Computed values

DFT-HSE06 gives the Hf–Hf complex ($\mathrm{Hf_{Al}}$–$\mathrm{Hf_{Al}}$) in AlN (charge 0, spin 1, about Cs symmetry, nucleus: Al with 4 N at 1.80 to 1.90 Å, 3.28 Å from the atom with the most spin) (remark: the ground state is unsure; the isotropic part lacks core polarization) an isotropic ²⁷Al hyperfine coupling a of 35.9 MHz and an axial ²⁷Al hyperfine coupling b (A∥ = a + 2b) of 2.03 MHz.